First-principles data

SiO2 in Ima2 (+1.5% biaxial strain in the (100) plane) was studied in PBEsol (remark: doubtful), where its hole effective mass (harmonic mean over directions) equals 3.932 m_e.
Within GLLB-SC, CaO6PbTi2 in P4mm, tetragonal (+2.4% strain applied along the [110] axis) (remark: doubtful) is found to have a hole effective mass (harmonic mean over directions) of 0.985 m_e.
Within WC, zinc-blende AlAs in F-43m (-1% biaxial strain in the (001) plane) is found to have a hole effective mass (harmonic mean over directions) of 0.233 m_e, a total energy per atom referenced to zero strain of 1.574 meV atom⁻¹ and an average in-plane normal stress (+ tensile, − compressive) of -1.109 GPa.
Al6AsP5 in C222, orthorhombic was studied in LDA, where its hole effective mass (harmonic mean over directions) equals 0.319 m_e.
Within r2SCAN, chalcopyrite AgAlTe2 is found to have a hole effective mass (harmonic mean over directions) of 0.315 m_e.
A two-dimensional crystal of BiS3Sb (biaxially strained in plane by +1.5%) was studied in SCAN (remark: doubtful), where its hole effective mass (harmonic mean over directions) equals 1.162 m_e.
Within r2SCAN, AlAs2Ga2P in Cm, monoclinic is found to have a hole effective mass (harmonic mean over directions) of 0.209 m_e.
beta-Ge3N4 in P63/m, hexagonal was studied in PBEsol (remark: doubtful), where its hole effective mass (harmonic mean over directions) equals 6.223 m_e.
Within r2SCAN+rVV10, O3PbZr in P4mm, tetragonal (+2% biaxial strain parallel to (001), zero out-of-plane strain) is found to have a hole effective mass (harmonic mean over directions) of 0.642 m_e.
Within GLLB-SC, GeHf3O8 in P2/m, monoclinic (external pressure of 3 GPa) is found to have a hole effective mass (harmonic mean over directions) of 2.254 m_e.
Mg5PbSe6 in P3m1, trigonal was studied in PBE (remark: doubtful), where its hole effective mass (harmonic mean over directions) equals 2.475 m_e.
Within PBE, InScZnO4 in R3m (+1.6% biaxial strain in the (11-20) plane, other dimensions held) is found to have a hole effective mass (harmonic mean over directions) of 1.912 m_e.
Within r2SCAN, CdMg4S5 in R3m, rhombohedral is found to have a hole effective mass (harmonic mean over directions) of 0.662 m_e.
Within revPBE, GeIn2Na2S6 in Cc, monoclinic (+2.25% strain applied along the [100] axis) (remark: doubtful) is found to have a hole effective mass (harmonic mean over directions) of 1.430 m_e.
Within LDA, Al2SeS in R3m is found to have a hole effective mass (harmonic mean over directions) of 0.461 m_e.
Within r2SCAN+rVV10, Sr2AlTaO6 in P4/mmm (on the lattice of Sr2ScTaO6) (remark: doubtful) is found to have a hole effective mass (harmonic mean over directions) of 1.324 m_e.
Within PBEsol+D3(BJ), LiC in Immm (+1% biaxial strain in the (010) plane) is found to have a hole effective mass (harmonic mean over directions) of 1.596 m_e, a total energy per atom referenced to zero strain of 0.740 meV atom⁻¹ and an average in-plane normal stress (+ tensile, − compressive) of 1.054 GPa.
Ge3N8Si3 in P-6, hexagonal (+3.6% isotropic strain within the (0001) plane) was studied in PBE (remark: doubtful), where its hole effective mass (harmonic mean over directions) equals 1.861 m_e and its total energy per atom referenced to zero strain equals 40.32 meV atom⁻¹.
Mo4SeTe7 in P3m1 (-1% uniaxial strain along [1-100]) was studied in LDA, where its hole effective mass (harmonic mean over directions) equals 1.303 m_e, its total energy per atom referenced to zero strain equals 1.008 meV atom⁻¹ and its uniaxial stress (tension positive) equals -1.345 GPa.
ClCu6HS2 in C2, monoclinic was studied in PBEsol (remark: doubtful), where its hole effective mass (harmonic mean over directions) equals 0.997 m_e.
Within PBEsol, Ge5N8Si in I-4, tetragonal (remark: doubtful) is found to have a hole effective mass (harmonic mean over directions) of 1.422 m_e.
CdSnO3 in R32 was studied in PBEsol (remark: doubtful), where its hole effective mass (harmonic mean over directions) equals 1.594 m_e.
Within PBE, Ba2ZrTiO6 in Amm2 (+0.5% uniaxial strain along [100]) is found to have a hole effective mass (harmonic mean over directions) of 1.354 m_e, a total energy per atom referenced to zero strain of 0.207 meV atom⁻¹ and a uniaxial stress (tension positive) of 1.027 GPa.
Within vdW-DF, AgCl2Rb in P4/mmm, tetragonal (remark: doubtful) is found to have a hole effective mass (harmonic mean over directions) of 1.152 m_e.
Within PBEsol, Bi2VAsO8 in I-4 (+0.8% biaxial strain in the (110) plane) (remark: doubtful) is found to have a hole effective mass (harmonic mean over directions) of 1.150 m_e.
InGaPAs in P-4m2 was studied in LDA, where its hole effective mass (harmonic mean over directions) equals 0.067 m_e.
AuCu7O4 in P2/m, monoclinic was studied in WC, where its hole effective mass (harmonic mean over directions) equals 0.323 m_e.
Within PBEsol, BeCd2MgS4 in P3m1, trigonal is found to have a hole effective mass (harmonic mean over directions) of 0.501 m_e.
cubic perovskite O3SnSr was studied in MS2 (remark: doubtful), where its hole effective mass (harmonic mean over directions) equals 1.034 m_e.
insoluble anhydrite (CaO4S) (-1.6% isotropic strain within the (001) plane) was studied in r2SCAN, where its hole effective mass (harmonic mean over directions) equals 3.266 m_e, its total energy per atom referenced to zero strain equals 4.546 meV atom⁻¹ and its average in-plane normal stress (+ tensile, − compressive) equals -3.202 GPa.
Within PBEsol, Li2O5Si2 in Ccc2, orthorhombic (remark: doubtful) is found to have a hole effective mass (harmonic mean over directions) of 3.863 m_e.
GaK2NaP2 in Ibam, orthorhombic was studied in PBEsol (remark: doubtful), where its hole effective mass (harmonic mean over directions) equals 0.488 m_e.